formula  symmetry  system  theory  phonon-induced electrical resistivity parallel to the basal plane at 300 K [μΩ-cm]  ρph(300 K) along c [μΩ-cm]  λe-ph  electronic mean free path at T = 300 K [nm]
NiAs-type IrSn  P63/mmc  (0001) biaxial strain, ε = +0.8%  DFT (PBEsol)  7.868  16.81  0.317  12.11